Simulation summary

crystal; symmetry; system; functional; result
monoclinic Zr5N5O2; C2/m, no. 12; neutral nitrogen interstitial, supercell size: 36 atoms; r2SCAN; maximum host-atom displacement 0.350 Å
HfZr3Au2; P4mm; (110) surface, 6.9 Å film; MGGAC; electronic density of states near the Fermi level (within about 0.2 eV) 1.389 states/eV per atom